Computed values

missing O atom with 2 F atoms added, near the boundary of amorphous SiO₂ on amorphous InGaZnO₄, 1.2 Å into the amorphous InGaZnO4 from interface 2 by DFT-r2SCAN (remark: one site in one model; includes a wider rearrangement of the stack; a lower structure may be missing; not checked against measurements) => dissociation energy into 2 separate interstitial F atoms 5.1 Å into amorphous InGaZnO₄ (positive if bound), Fermi level at the valence band maximum of amorphous InGaZnO₄ 2.98 eV